Relaxed structures from a DFT study of interstitial H near the interface of HfO2/SiO2 on Si(110)

They can include metastable forms and reference structures, such as a clean host or a free molecule. Learned potentials proposed many of the starting structures, and made any amorphous part.

A periodic cell (H5Hf34O130Si122, charge +1), relaxed in r2SCAN:
291
Lattice="10.8885 0 0 0 11.549 0 -0.6497 0.8591 35.8661" pbc="T T T"
Si 2.4 5.842 0.161
Si 6.706 7.962 0.246
Si 2.544 9.856 0.244
Si 6.758 3.95 0.325
Si 8.019 5.989 0.25
Si 1.183 7.9 0.312
Si 7.902 10.021 0.327
Si 6.496 0.361 0.514
Si 8.098 2.037 0.504
Si 2.582 2.124 0.454
Si 1.104 3.93 0.522
Si 1.228 0.216 0.551
Si 3.925 5.951 2.072
Si 5.304 7.896 2.172
Si 3.886 9.79 2.218
Si 5.354 4.058 2.256
Si 9.335 5.967 2.253
Si 10.723 7.902 2.275
Si 9.328 9.838 2.259
Si 5.179 0.195 2.394
Si 10.762 0.158 2.443
Si 9.435 2.087 2.405
Si 3.931 2.17 2.362
Si 10.693 4.043 2.431
Si 2.59 5.975 4.106
Si 6.617 7.88 4.15
Si 6.64 0.173 4.234
Si 7.984 2.107 4.245
Si 6.661 4.061 4.211
Si 8.009 5.984 4.193
Si 1.188 7.879 4.202
Si 2.566 9.782 4.193
Si 7.993 9.795 4.202
Si 1.246 0.174 4.296
Si 2.542 2.146 4.256
Si 1.206 4.077 4.293
Si 5.281 0.186 6.143
Si 3.935 2.124 6.147
Si 5.285 4.052 6.119
Si 3.915 5.968 6.087
Si 9.358 5.978 6.128
Si 5.281 7.88 6.087
Si 10.741 7.882 6.145
Si 3.936 9.801 6.122
Si 9.359 9.798 6.138
Si 10.722 0.181 6.154
Si 9.369 2.118 6.163
Si 10.722 4.058 6.208
Si 6.636 4.042 8.046
Si 7.987 5.976 8.035
Si 6.606 7.881 8.022
Si 1.23 11.729 8.025
Si 2.575 2.118 8.069
Si 7.997 2.12 8.087
Si 1.215 4.04 8.128
Si 2.583 5.955 8.065
Si 1.231 7.891 8.058
Si 2.587 9.81 8.065
Si 7.978 9.795 8.062
Si 6.632 11.739 8.065
Si 9.415 5.989 9.899
Si 5.244 7.88 9.949
Si 10.699 11.709 9.866
Si 3.89 2.124 10.025
Si 9.422 2.113 9.981
Si 5.304 4.018 9.988
Si 3.919 5.925 10.035
Si -0.125 7.901 9.973
Si 3.902 9.822 10.043
Si 9.356 9.796 9.977
Si 5.269 11.742 9.984
Si -0.157 4.07 10.06
Si 6.858 4.018 11.78
Si 8.096 5.992 11.796
Si 6.699 7.864 11.775
Si 1.1 11.73 11.767
Si 8.094 2.047 11.925
Si 2.359 2.158 11.858
Si 1.256 7.849 11.887
Si 8.04 9.803 11.946
Si 6.672 11.741 11.865
Si 2.58 5.93 12.02
Si 2.509 9.836 11.992
Si 1.046 4.076 12.112
Si 5.394 4.029 13.513
Si 5.139 0.395 13.604
Si 3.826 2.301 13.602
Si 5.392 7.97 13.681
Si -0.153 11.697 13.739
Si 4.124 5.949 13.839
Si 9.276 6.028 13.81
Si -0.051 7.791 13.799
Si 4.091 9.879 13.764
Si 9.483 9.674 13.858
Si 9.283 1.982 13.989
Si 10.483 4.058 14.143
O 1.214 11.887 14.686
H 5.81 0.674 14.878
H 8.29 6.212 14.912
O 6.383 8.312 14.947
O 3.33 2.726 15.153
O 5.726 3.796 15.189
O 0.86 7.804 15.201
O 3.63 5.402 15.349
O 8.772 9.314 15.311
H 7.333 2.402 15.433
O 3.884 9.678 15.399
O 8.021 1.692 15.455
O 0.265 4.237 15.659
Si 4.195 3.937 15.88
Si 7.285 9.192 15.941
O 6.856 10.773 16.082
Si 1.259 11.545 16.259
O 0.436 10.158 16.388
Si 0.927 8.626 16.587
Si 7.525 0.536 16.727
Si 3.454 9.91 16.92
O 2.714 11.357 16.918
O 0.509 1.155 17.03
Si -0.124 4.517 17.201
O 2.416 8.689 17.221
O 9.404 5.396 17.346
O 7.179 8.49 17.365
O 4.155 3.829 17.466
O 6.436 1.377 17.568
O 8.793 11.705 17.615
O -0.066 8.027 17.681
O 10.418 3.178 18.03
O 1.069 5.272 17.992
O 4.54 9.937 18.118
Si 0.482 1.945 18.419
O 7.052 5.901 18.63
Si 8.641 5.766 18.707
O 1.94 2.332 19.019
Si 6.478 1.808 19.161
O 8.987 7.336 19.176
Hf 6.852 7.943 19.213
Si 10.483 8.014 19.243
O 7.272 3.18 19.311
Hf 3.654 3.723 19.382
Hf 9.128 11.144 19.515
O -0.11 1.027 19.65
Si 1.258 5.56 19.603
O 4.776 7.915 19.677
Si 4.237 9.494 19.677
O 4.984 2.044 19.804
O 2.845 5.585 19.828
O 7.729 9.646 19.861
O 7.266 0.626 19.982
O 0.603 7.004 19.989
O 10.389 9.461 19.963
O 8.995 4.978 20.078
O 2.746 9.828 20.144
O 0.58 4.383 20.471
O 5.026 4.792 20.517
Hf 7.001 4.559 20.732
O 5.258 10.127 20.756
O 6.718 6.726 21.013
Hf 1.62 1.473 21.096
O 2.999 2.972 21.163
Hf 4.497 6.653 21.447
O 9.047 11.302 21.526
Hf 6.922 10.779 21.637
O 3.182 12.044 21.82
Hf 10.105 4.671 21.928
Hf 4.589 2.121 22.031
O 3.094 7.977 22.023
O 0.728 11.208 22
O 6.402 3.062 22.055
O 9.564 7.446 22.09
Hf 10.012 9.438 22.239
Hf 2.499 10.007 22.164
O 8.083 5.033 22.529
O 7.809 9.21 22.579
O 5.662 12.015 22.64
O 9.459 2.884 22.685
O 1.025 2.173 22.843
O 3.406 5.583 22.808
Hf 7.752 7.13 22.822
O 0.532 5.549 22.997
O 0.956 8.79 22.959
O 5.621 7.413 23.106
Hf 10.15 0.891 23.25
Hf 1.788 6.983 23.469
O 3.756 2.911 23.752
Hf 7.589 2.921 23.753
O 3.798 10.024 23.772
O 8.237 0.986 23.878
O 9.789 10.495 23.891
O 5.986 4.697 24.445
Hf 4.021 4.856 24.561
Hf 4.898 8.497 24.641
O 6.311 10.127 24.621
Hf 4.987 11.679 24.601
O 6.053 1.888 24.789
Hf 1.917 2.306 24.769
O 8.349 6.747 24.756
O 3.348 7.13 24.836
O 0.194 1.152 25.022
O 3.145 0.775 25.27
O 2.083 4.29 25.29
O 0.697 6.816 25.364
Hf 8.292 10.534 25.428
O 7.969 3.528 25.647
Hf 7.163 5.454 26.021
O 5.873 7.088 26.005
O 9.75 9.232 26.013
Hf 9.813 7.349 26.13
O 8.877 12.036 26.491
O 4.534 9.251 26.614
Hf 6.452 2.352 26.743
O 3.894 5.429 26.664
O 5.304 11.816 26.651
Hf 1.747 5.687 26.831
O 1.604 2.048 26.898
O 7.386 9.806 27.074
Hf -0.099 12.068 27.064
O 4.405 2.574 27.179
O 8.589 6.148 27.335
Hf 3.267 0.798 27.427
O 6.233 4.288 27.399
O 1.748 10.844 27.389
Hf 4.474 7.348 27.479
O 0.145 4.659 27.576
O 2.464 7.562 27.616
Hf 5.757 10.207 27.946
O -0.095 7.398 27.983
Hf 1.128 9.047 28.272
Hf 4.403 4.181 28.426
O -0.423 1.75 28.502
O 6.808 1.694 28.539
O 2.463 4.559 28.489
O -0.507 10.445 28.47
Hf 1.042 3.043 28.718
Hf 9.774 5.668 28.987
O 4.908 6.059 29.041
O 5.376 8.504 28.957
O 4.311 11.441 29.024
O 2.645 1.833 29.268
O 8.016 11.306 29.613
O 8.255 4.624 29.74
Si 9.474 10.627 29.812
Si 7.307 1.174 29.972
O 0.195 4.341 30.14
O 1.731 8.975 30.085
O 4.693 3.292 30.31
O 9.127 9.157 30.284
Hf 4.112 1.14 30.605
O 8.352 2.191 30.64
O 9.758 6.75 30.644
Hf 5.355 7.205 30.657
O 6.038 0.913 30.93
O -0.51 11.448 30.866
Si 8.174 3.742 31.085
O 7.223 7.489 31.082
Si 8.778 7.893 31.201
O 3.989 8.397 31.378
Si 2.394 8.475 31.495
O 0.418 2.291 31.613
Si 0.054 3.88 31.707
Si 5.191 4.035 31.716
O 4.813 5.58 31.724
O 6.788 3.896 31.893
O 1.803 7.016 31.884
Si -0.238 0.875 32.108
O 9.395 4.078 32.123
O 3.283 11.752 32.115
O 1.111 4.634 32.667
O 9.026 8.361 32.732
O 1.986 9.482 32.682
O 4.419 3.07 32.799
O 9.273 1.104 32.918
Si 2.268 11.008 33.132
O 0.844 11.762 33.093
Si 1.295 6.181 33.161
O -0.171 6.621 33.651
Si 9.592 7.685 34.064
Si 4.348 3.036 34.429
Si 8.96 1.143 34.492
O 2.282 6.399 34.455
O 2.745 10.942 34.694
O 8.135 2.483 34.907
O 2.805 3.05 34.91
O 5.11 4.389 34.928
O 8.421 6.891 34.851
H 5.145 8.797 34.928
O 8.185 11.319 34.894
O 5.029 1.67 34.993
O -0.628 8.832 34.994
O -0.51 1.257 35.221
H -0.499 4.615 35.255

A periodic cell (H5Hf34O130Si122, charge +1), relaxed in r2SCAN:
291
Lattice="10.8885 0 0 0 11.549 0 -0.6497 0.8591 35.8661" pbc="T T T"
Si 2.4 5.857 0.165
Si 8.016 6.003 0.249
Si 6.706 7.977 0.244
Si 2.542 9.87 0.249
Si 6.756 3.963 0.32
Si 1.182 7.914 0.313
Si 7.904 10.035 0.326
Si 1.227 0.231 0.549
Si 6.498 0.374 0.514
Si 2.582 2.139 0.453
Si 8.098 2.052 0.5
Si 1.103 3.945 0.522
Si 3.926 5.969 2.072
Si 5.303 7.914 2.171
Si 3.886 9.807 2.219
Si 5.354 4.075 2.253
Si 9.331 5.983 2.252
Si 10.719 7.919 2.273
Si 9.326 9.856 2.258
Si 5.179 0.213 2.392
Si 10.758 0.176 2.438
Si 9.431 2.105 2.402
Si 3.931 2.187 2.359
Si 10.69 4.061 2.429
Si 2.588 5.994 4.103
Si 6.615 7.9 4.15
Si 6.637 0.194 4.235
Si 7.981 2.127 4.244
Si 6.657 4.08 4.21
Si 8.005 6.003 4.193
Si 1.185 7.899 4.199
Si 2.563 9.802 4.191
Si 7.99 9.815 4.2
Si 1.243 0.195 4.291
Si 2.54 2.167 4.253
Si 1.203 4.097 4.29
Si 5.275 0.209 6.143
Si 10.718 0.204 6.149
Si 3.93 2.147 6.145
Si 5.282 4.074 6.121
Si 3.911 5.99 6.084
Si 9.356 5.999 6.127
Si 5.277 7.902 6.087
Si 10.737 7.905 6.141
Si 3.931 9.823 6.12
Si 9.356 9.822 6.135
Si 9.364 2.141 6.163
Si 10.72 4.079 6.206
Si 1.223 0.206 8.022
Si 7.985 5.999 8.034
Si 6.606 7.904 8.021
Si 6.628 0.217 8.064
Si 2.57 2.144 8.066
Si 7.995 2.145 8.089
Si 1.208 4.065 8.127
Si 6.633 4.067 8.05
Si 2.576 5.98 8.059
Si 1.224 7.916 8.056
Si 2.58 9.835 8.061
Si 7.972 9.822 8.057
Si 9.407 6.014 9.904
Si 5.245 7.904 9.947
Si 10.694 11.743 9.864
Si 9.405 2.141 9.991
Si 3.891 2.154 10.017
Si 5.301 4.047 9.995
Si 3.91 5.951 10.027
Si -0.141 7.934 9.966
Si 3.906 9.843 10.031
Si 9.348 9.831 9.972
Si 5.266 11.767 9.983
Si -0.165 4.091 10.057
Si 1.124 11.752 11.748
Si 2.368 2.188 11.849
Si 6.837 4.047 11.803
Si 8.08 6.016 11.798
Si 6.694 7.897 11.78
Si 8.094 2.085 11.945
Si 1.237 7.885 11.88
Si 8.038 9.837 11.946
Si 6.671 11.784 11.863
Si 2.544 5.96 11.99
Si 2.517 9.861 11.976
Si 1.028 4.09 12.113
Si 5.367 4.11 13.541
Si 5.149 0.457 13.613
Si 3.82 2.359 13.607
Si 5.37 8.015 13.677
Si -0.136 11.751 13.692
Si 4.06 6.015 13.812
Si 9.268 6.02 13.807
Si -0.074 7.792 13.793
Si 9.502 9.712 13.848
Si 4.095 9.941 13.754
Si 9.214 1.942 14.052
Si 10.449 4.024 14.132
O 1.211 0.404 14.701
H 5.838 0.734 14.886
H 8.285 6.228 14.909
O 6.357 8.343 14.958
O 3.275 2.788 15.146
O 5.628 3.955 15.216
O 0.848 7.762 15.199
O 3.501 5.486 15.311
O 8.75 9.4 15.303
O 8.212 1.505 15.355
O 3.849 9.757 15.392
O 0.272 4.238 15.642
Si 4.1 4.04 15.855
Si 7.272 9.221 15.937
O 6.818 10.779 16.171
Si 1.247 11.524 16.237
O 0.439 10.127 16.326
Si 7.5 0.645 16.528
Si 0.936 8.6 16.565
Si 3.439 9.936 16.919
O 2.668 11.376 16.968
O 0.364 1.017 17.094
H 9.696 0.515 17.154
Si -0.102 4.515 17.177
O 2.421 8.694 17.208
O 4.047 3.922 17.448
O 9.428 5.392 17.353
O 7.2 8.479 17.353
O 6.506 1.433 17.525
O 8.826 11.774 17.537
O -0.053 8.046 17.691
O 10.444 3.16 17.996
O 1.084 5.258 17.996
O 4.525 9.951 18.121
Si 0.475 1.929 18.438
O 7.064 5.878 18.629
Si 8.656 5.753 18.706
O 1.947 2.267 18.995
Si 6.5 1.81 19.12
O 8.987 7.33 19.174
Hf 6.846 7.912 19.18
Si 10.483 8.004 19.245
O 7.324 3.155 19.341
Hf 3.662 3.725 19.362
Si 1.261 5.547 19.606
Hf 9.094 11.114 19.584
O -0.158 1.034 19.665
O 4.775 7.906 19.659
Si 4.223 9.48 19.667
O 5.002 2.057 19.758
O 7.712 9.633 19.849
O 7.249 0.589 19.937
O 2.845 5.585 19.856
O 0.592 6.986 19.994
O 10.374 9.449 19.981
O 9.008 4.979 20.084
O 2.732 9.809 20.141
O 0.585 4.355 20.461
O 5.034 4.779 20.498
Hf 7.01 4.547 20.73
O 5.23 10.106 20.77
O 6.714 6.713 21.008
Hf 1.618 1.458 21.099
O 2.994 2.956 21.14
Hf 4.495 6.639 21.434
O 9.027 11.291 21.532
Hf 6.883 10.752 21.647
O 3.183 12.033 21.812
Hf 10.114 4.658 21.924
Hf 4.586 2.125 22.017
O 3.096 7.967 22.018
O 0.72 11.198 21.999
O 6.399 3.059 22.057
O 9.57 7.436 22.111
Hf 2.504 9.995 22.162
Hf 10.019 9.416 22.257
O 8.089 5.021 22.528
O 7.802 9.194 22.562
O 5.659 12.018 22.633
O 9.468 2.876 22.685
O 1.035 2.163 22.847
O 3.419 5.573 22.806
Hf 7.745 7.114 22.82
O 0.548 5.534 22.984
O 0.963 8.782 22.968
O 5.621 7.409 23.102
Hf 10.159 0.891 23.269
Hf 1.797 6.97 23.468
O 3.763 2.902 23.741
Hf 7.59 2.922 23.754
O 3.804 10.02 23.767
O 8.245 0.989 23.883
O 9.782 10.491 23.89
O 5.995 4.691 24.444
Hf 4.031 4.855 24.563
Hf 4.904 8.494 24.64
O 6.318 10.13 24.606
Hf 4.988 11.682 24.604
O 6.059 1.884 24.789
Hf 1.926 2.305 24.774
O 8.349 6.741 24.754
O 3.357 7.123 24.83
O 0.2 1.151 25.029
O 3.148 0.772 25.271
O 2.093 4.288 25.287
O 0.702 6.806 25.355
Hf 8.291 10.534 25.439
O 7.974 3.526 25.647
Hf 7.169 5.452 26.025
O 5.877 7.086 26.003
O 9.746 9.223 26.007
Hf 9.819 7.341 26.127
O 8.884 12.036 26.495
O 4.541 9.251 26.609
O 5.307 11.815 26.649
Hf 6.455 2.35 26.745
O 3.9 5.428 26.662
Hf 1.752 5.686 26.834
O 1.609 2.05 26.901
O 7.384 9.806 27.075
Hf -0.092 12.071 27.075
O 4.409 2.576 27.174
O 8.595 6.146 27.332
Hf 3.271 0.801 27.434
O 6.239 4.286 27.401
O 1.753 10.847 27.393
Hf 4.478 7.347 27.479
O 0.152 4.658 27.576
O 2.469 7.562 27.612
O -0.088 7.396 27.976
Hf 5.756 10.208 27.952
Hf 1.131 9.047 28.273
Hf 4.409 4.18 28.43
O 6.808 1.689 28.538
O -0.419 1.754 28.507
O 2.469 4.559 28.489
O -0.504 10.447 28.468
Hf 1.046 3.047 28.728
Hf 9.778 5.669 28.992
O 4.912 6.059 29.039
O 5.376 8.504 28.955
O 4.317 11.444 29.026
O 2.652 1.835 29.269
O 8.017 11.305 29.611
O 8.259 4.624 29.737
Si 9.476 10.628 29.812
Si 7.31 1.173 29.973
O 0.201 4.35 30.141
O 1.733 8.973 30.083
O 4.7 3.294 30.31
O 9.133 9.157 30.277
Hf 4.117 1.145 30.615
O 8.354 2.193 30.634
O 9.758 6.754 30.642
Hf 5.356 7.204 30.661
O 6.042 0.911 30.932
O -0.511 11.454 30.861
Si 8.177 3.743 31.084
O 7.224 7.493 31.074
Si 8.779 7.898 31.202
O 3.991 8.401 31.373
Si 2.396 8.476 31.497
O 0.421 2.296 31.601
Si 0.059 3.885 31.71
Si 5.194 4.036 31.72
O 4.815 5.581 31.723
O 6.791 3.898 31.891
O 1.806 7.017 31.882
Si -0.237 0.881 32.106
O 9.398 4.081 32.119
O 3.287 11.752 32.114
O 1.114 4.64 32.668
O 9.024 8.37 32.729
O 1.988 9.486 32.679
O 4.419 3.068 32.794
O 9.274 1.115 32.913
Si 2.27 11.011 33.135
O 0.848 11.767 33.084
Si 1.294 6.188 33.164
O -0.177 6.628 33.636
Si 9.592 7.695 34.063
Si 4.347 3.043 34.431
Si 8.963 1.156 34.491
O 2.278 6.414 34.454
O 2.744 10.95 34.694
O 8.42 6.904 34.848
O 8.138 2.496 34.902
O 2.803 3.061 34.905
O 5.112 4.398 34.917
H 5.146 8.816 34.924
O 8.188 11.332 34.891
O 5.029 1.678 34.99
O -0.621 8.842 34.984
O -0.502 1.27 35.208
H -0.495 4.633 35.251

A periodic cell (H5Hf34O130Si122, net moment 1 μB), relaxed in r2SCAN:
291
Lattice="10.8885 0 0 0 11.549 0 -0.6497 0.8591 35.8661" pbc="T T T"
Si 2.413 5.877 0.176
Si 6.72 8.002 0.248
Si 6.766 3.983 0.321
Si 8.025 6.024 0.257
Si 1.192 7.932 0.321
Si 2.551 9.889 0.258
Si 7.922 10.057 0.335
Si 6.514 0.395 0.521
Si 8.112 2.074 0.502
Si 2.596 2.16 0.463
Si 1.116 3.966 0.533
Si 1.238 0.255 0.551
Si 3.939 5.992 2.078
Si 5.315 7.937 2.173
Si 3.9 9.83 2.222
Si 5.366 4.097 2.252
Si 9.34 6.004 2.258
Si 10.728 7.939 2.277
Si 9.338 9.878 2.266
Si 5.194 0.235 2.396
Si 10.769 0.198 2.437
Si 9.439 2.126 2.406
Si 3.945 2.21 2.365
Si 10.7 4.081 2.439
Si 2.596 6.012 4.107
Si 6.645 0.211 4.243
Si 7.987 2.145 4.247
Si 6.664 4.099 4.214
Si 8.012 6.021 4.197
Si 1.195 7.917 4.203
Si 6.623 7.918 4.153
Si 2.571 9.82 4.19
Si 7.999 9.833 4.205
Si 1.254 0.216 4.289
Si 2.55 2.186 4.254
Si 1.212 4.115 4.301
Si 5.272 0.216 6.147
Si 10.721 0.217 6.14
Si 3.935 2.159 6.149
Si 5.283 4.083 6.12
Si 3.913 6 6.091
Si 9.361 6.011 6.13
Si 5.278 7.909 6.081
Si 10.738 7.914 6.143
Si 3.934 9.832 6.122
Si 9.366 9.838 6.137
Si 9.369 2.155 6.164
Si 10.72 4.089 6.21
Si 1.222 0.207 8.013
Si 7.983 5.997 8.03
Si 6.613 7.911 8.008
Si 7.973 9.824 8.048
Si 6.621 0.217 8.067
Si 2.562 2.145 8.06
Si 7.992 2.138 8.085
Si 1.196 4.064 8.138
Si 6.632 4.066 8.051
Si 2.571 5.971 8.061
Si 1.217 7.911 8.063
Si 2.574 9.829 8.057
Si 10.68 11.722 9.844
Si 9.395 5.994 9.908
Si 5.235 7.884 9.916
Si 3.873 2.149 10.014
Si 9.388 2.114 9.994
Si 5.291 4.032 9.993
Si 3.907 5.942 10.025
Si -0.158 7.914 9.971
Si 3.902 9.822 10.023
Si 9.334 9.815 9.969
Si 5.239 11.759 9.973
Si 10.701 4.065 10.065
Si 1.115 11.717 11.719
Si 2.335 2.167 11.836
Si 6.827 4.012 11.803
Si 8.064 5.988 11.801
Si 6.666 7.861 11.755
Si 8.09 2.05 11.947
Si 1.223 7.862 11.884
Si 7.977 9.819 11.915
Si 6.63 11.773 11.86
Si 2.527 5.931 11.969
Si 2.515 9.829 11.963
Si 0.998 4.07 12.123
Si 5.343 4.066 13.527
Si 5.117 0.427 13.624
Si 3.786 2.322 13.595
Si 5.346 7.962 13.651
Si -0.149 11.687 13.652
Si 4.036 5.975 13.79
Si 9.255 5.987 13.813
Si -0.125 7.797 13.774
Si 9.43 9.692 13.797
Si 4.084 9.896 13.752
Si 9.222 1.892 14.053
Si 10.423 3.98 14.127
O 1.216 11.771 14.657
H 5.819 0.769 14.877
H 8.267 6.189 14.913
O 6.355 8.246 14.939
O 3.239 2.751 15.141
O 5.599 3.917 15.211
O 0.766 7.932 15.201
O 8.214 1.389 15.343
O 3.47 5.452 15.298
O 8.717 9.419 15.303
O 3.826 9.663 15.391
O 0.234 4.212 15.655
Si 4.068 4.006 15.834
Si 7.228 9.168 15.905
O 6.713 10.712 16.117
Si 1.24 11.579 16.236
Si 7.489 0.53 16.49
O 0.31 10.258 16.543
Si 0.829 8.696 16.6
Si 3.406 9.916 16.899
H 9.495 11.044 16.922
O 2.678 11.372 16.926
O 0.495 1.228 16.966
Si -0.138 4.508 17.18
O 2.319 8.746 17.232
O 7.186 8.456 17.346
O 4.024 3.894 17.436
O 9.403 5.407 17.358
O 6.588 1.359 17.539
O 8.803 11.489 17.467
O -0.142 8.052 17.694
O 1.058 5.256 17.991
O 10.397 3.193 18.064
O 4.493 9.913 18.104
Si 0.467 1.952 18.391
O 7.042 5.868 18.645
Si 8.635 5.743 18.714
O 1.921 2.304 19.023
Si 6.518 1.791 19.112
O 8.959 7.314 19.212
Hf 6.835 7.913 19.173
O 7.305 3.158 19.328
Hf 3.653 3.707 19.345
Si 10.454 7.99 19.258
O -0.141 0.984 19.586
Si 1.253 5.542 19.594
Hf 9.125 11.103 19.576
O 5.011 2.028 19.742
O 4.761 7.893 19.666
Si 4.208 9.468 19.655
O 2.839 5.571 19.839
O 7.291 0.595 19.944
O 7.712 9.621 19.856
O 0.591 6.986 19.984
O 10.368 9.433 20.002
O 8.993 4.968 20.092
O 2.722 9.798 20.146
O 0.581 4.372 20.48
O 5.02 4.762 20.507
Hf 6.997 4.54 20.728
O 5.23 10.11 20.737
O 6.695 6.703 21.017
Hf 1.619 1.453 21.078
O 3.001 2.943 21.14
Hf 4.486 6.626 21.426
O 9.034 11.277 21.533
Hf 6.889 10.739 21.62
O 3.18 12.023 21.797
Hf 10.105 4.668 21.928
Hf 4.591 2.108 22.002
O 3.087 7.958 22.021
O 0.716 11.194 21.99
O 6.401 3.042 22.052
O 9.558 7.422 22.114
Hf 2.495 9.989 22.159
Hf 10.009 9.407 22.264
O 8.074 5.012 22.535
O 7.796 9.19 22.569
O 5.661 11.999 22.624
O 9.47 2.876 22.682
O 1.037 2.152 22.836
O 3.409 5.567 22.808
Hf 7.731 7.105 22.82
O 0.538 5.535 23.002
O 0.955 8.777 22.971
O 5.61 7.405 23.106
Hf 10.16 0.886 23.261
Hf 1.794 6.966 23.47
O 3.767 2.892 23.734
Hf 7.593 2.92 23.748
O 3.799 10.017 23.763
O 8.249 0.99 23.882
O 9.784 10.49 23.894
O 5.992 4.687 24.444
Hf 4.028 4.842 24.557
Hf 4.897 8.491 24.639
O 6.311 10.125 24.617
Hf 4.987 11.678 24.595
O 6.06 1.878 24.783
Hf 1.925 2.298 24.763
O 8.345 6.732 24.754
O 3.35 7.12 24.836
O 0.201 1.148 25.023
O 3.145 0.767 25.267
O 2.092 4.28 25.282
O 0.701 6.805 25.363
Hf 8.287 10.534 25.436
O 7.971 3.523 25.645
Hf 7.165 5.449 26.025
O 5.876 7.086 26.004
O 9.729 9.215 26.002
Hf 9.814 7.334 26.128
O 8.886 12.036 26.491
O 4.532 9.248 26.611
O 5.3 11.814 26.644
Hf 6.451 2.347 26.739
O 3.901 5.422 26.659
Hf 1.756 5.679 26.828
O 1.607 2.049 26.898
O 7.381 9.817 27.08
Hf -0.091 12.073 27.071
O 4.406 2.576 27.169
O 8.592 6.141 27.332
Hf 3.269 0.802 27.431
O 6.239 4.281 27.402
O 1.752 10.846 27.389
Hf 4.474 7.344 27.478
O 0.153 4.662 27.575
O 2.464 7.554 27.614
O -0.101 7.407 27.98
Hf 5.748 10.208 27.95
Hf 1.129 9.046 28.274
Hf 4.41 4.178 28.432
O 6.806 1.687 28.532
O -0.422 1.76 28.501
O 2.47 4.556 28.486
O -0.503 10.451 28.465
Hf 1.045 3.048 28.732
Hf 9.779 5.675 28.996
O 4.913 6.058 29.036
O 5.376 8.501 28.951
O 4.315 11.446 29.023
O 2.652 1.837 29.267
O 8.019 11.308 29.607
O 8.26 4.629 29.735
Si 9.478 10.633 29.811
Si 7.31 1.175 29.968
O 0.203 4.36 30.138
O 1.734 8.975 30.081
O 4.701 3.296 30.31
O 9.135 9.16 30.271
Hf 4.118 1.149 30.617
O 8.353 2.198 30.625
O 9.755 6.76 30.643
Hf 5.359 7.205 30.662
O 6.043 0.912 30.926
O -0.512 11.463 30.857
Si 8.179 3.746 31.082
O 7.226 7.502 31.074
Si 8.781 7.907 31.207
O 3.993 8.404 31.364
Si 2.398 8.479 31.499
O 0.424 2.304 31.584
Si 0.063 3.893 31.71
Si 5.194 4.037 31.725
O 4.817 5.583 31.718
O 6.793 3.902 31.886
O 1.81 7.02 31.879
Si -0.235 0.891 32.103
O 9.401 4.084 32.114
O 3.292 11.752 32.109
O 1.118 4.648 32.665
O 9.03 8.386 32.727
O 1.994 9.492 32.676
O 4.422 3.071 32.796
O 9.281 1.132 32.911
Si 2.275 11.016 33.138
O 0.856 11.774 33.069
Si 1.295 6.197 33.169
O -0.182 6.637 33.619
Si 9.6 7.711 34.067
Si 4.358 3.057 34.439
Si 8.98 1.179 34.496
O 2.278 6.431 34.452
O 2.747 10.962 34.691
O 8.426 6.926 34.847
O 8.156 2.52 34.9
O 2.813 3.082 34.907
O 5.13 4.415 34.906
H 5.168 8.841 34.921
O 8.208 11.354 34.895
O 5.042 1.692 34.99
O -0.598 8.857 34.973
O -0.474 1.296 35.19
H -0.475 4.657 35.255
